DFT results

optB88-vdW gives a trigonal Cd3SSe2(10-10) slab in P-3m1 (3.4 Å film) (remark: doubtful: the gap is so narrow that the bands may be crossed or inverted) a calculated smallest direct gap of 0.212 eV.